1. amorphous Ga-Zn oxide (Ga:Zn = 5:1), Ga atom (bonded to 4 O; to 5 O without the defect; 2.13 Å from the defect) at an O vacancy holding one H (charge +1; as H on metal; the missing O was bonded to 3 Ga; nearest metals Ga at 1.9 Å, Ga at 2.0 Å, Ga at 2.1 Å, Ga at 3.0 Å and Ga at 3.5 Å): HSE06 on r2SCAN geometries (remark: such values missed their lab check; a learned potential made the glass) ⁷¹Ga quadrupole coupling C_Q (eQV_zz/h) -22.9 MHz
2. amorphous In-Ga oxide (In:Ga = 1:1), Ga atom (bonded to 4 O; 3.85 Å from the defect) at an O vacancy holding one H (charge +1; as H on metal; the missing O was bonded to 3 In and 1 Ga; nearest metals Ga at 1.9 Å, In at 2.3 Å, In at 2.6 Å, In at 2.7 Å and Ga at 3.6 Å): LAK on r2SCAN geometries (remark: such values missed their lab check; a learned potential made the glass) ⁷¹Ga quadrupole coupling C_Q (eQV_zz/h) 11.5 MHz
3. amorphous ternary oxide containing indium and gallium in a mole ratio of 1 to 2, Ga atom (bonded to 4 O; 2.55 Å from the defect) at an O vacancy (charge +2; the missing O was bonded to 2 In and 1 Ga; nearest metals In at 1.6 Å, Ga at 2.6 Å, In at 2.6 Å, Ga at 3.1 Å and Ga at 3.6 Å): HSE06 on r2SCAN geometries (remark: such values missed their lab check; a learned potential made the glass; includes a lasting rearrangement of the glass) ⁷¹Ga quadrupole coupling C_Q (eQV_zz/h) 43.4 MHz
4. amorphous ternary oxide containing gallium and zinc in a mole ratio of 1 to 1, Ga atom (bonded to 4 O at 1.79 to 1.87 Å), defect-free, quenched sample 8: r2SCAN (remark: such values missed their lab check; a learned potential made the glass) ⁷¹Ga quadrupole coupling C_Q (eQV_zz/h) 14.6 MHz, asymmetry ηQ of the quadrupole coupling tensor 0.48
5. amorphous ternary oxide containing gallium and zinc in a mole ratio of 2 to 1, Ga atom (neighbours O at 1.90, 1.91, 1.94, 1.94 and 1.94 Å; nearest metal Ga at 2.88 Å; 2.41 Å from the defect) at interstitial H (charge +1; as a hydroxyl; nearest metals Zn at 2.3 Å, Ga at 2.4 Å, Ga at 2.9 Å, Zn at 3.0 Å and Ga at 3.1 Å): r2SCAN (remark: such values missed their lab check; a learned potential made the glass; includes a lasting rearrangement of the glass) ⁷¹Ga quadrupole coupling C_Q (eQV_zz/h) -12.8 MHz, asymmetry ηQ of the quadrupole coupling tensor 0.74
6. amorphous In-Ga-Zn oxide (In:Ga:Zn = 3:2:1), Ga atom (bonded to 4 O at 1.82 to 1.88 Å), defect-free, quenched sample 6: r2SCAN (remark: such values missed their lab check; a learned potential made the glass; the sign means little, as η is near 1) ⁷¹Ga quadrupole coupling C_Q (eQV_zz/h) 15.1 MHz, asymmetry ηQ of the quadrupole coupling tensor 0.95
7. amorphous oxide with a metal composition of In:Ga:Zn = 1:1:2, Ga atom (bonded to 4 O at 1.80 to 1.89 Å) (the highest in coupling of 3 such), defect-free, quenched sample 8: HSE06 on r2SCAN geometries (remark: such values missed their lab check; a learned potential made the glass) ⁷¹Ga quadrupole coupling C_Q (eQV_zz/h) 20.6 MHz
8. amorphous oxide with a metal composition of In:Ga:Zn = 1:2:1, Ga atom (bonded to 4 O; 3.64 Å from the defect) at an O vacancy (charge +2; the missing O was bonded to 1 In and 2 Ga; nearest metals Ga at 2.1 Å, Ga at 2.3 Å, In at 3.2 Å, In at 3.4 Å and Ga at 3.5 Å): r2SCAN (remark: such values missed their lab check; a learned potential made the glass; the structure isn't a minimum in HSE06; includes a lasting rearrangement of the glass; the sign means little, as η is near 1) ⁷¹Ga quadrupole coupling C_Q (eQV_zz/h) 16.2 MHz, asymmetry ηQ of the quadrupole coupling tensor 0.92